Simulation summary

Zr(NMe2)4 adsorbed on bare Rh(111), coverage 1.01 per nm², intact by r2SCAN+rVV10 -> shortest interfacial Zr-Rh bond, adsorbate Zr to substrate Rh 2.77 Å, shortest interfacial N-Rh bond, adsorbate N to substrate Rh 2.16 Å, largest change in Zr-N bond length on adsorption 0.107 Å, largest change in C-N bond length on adsorption 0.021 Å, largest change in C-H bond length on adsorption 0.012 Å